| Formula | Symmetry | Method | Mass loss as H2 in the first decomposition step [%] |
|---|---|---|---|
| LiAlH4 | Pban, No. 50 | DFT-r2SCAN | 5.31 |
| MgBe2H6 | P21/c, No. 14 | DFT-r2SCAN | 8.33 |